With GGA-PBEsol, we obtain for B5AlP4As2 [Cm, monoclinic] an average distance from the B site to its 4 nearest neighbors of 2.028 Å.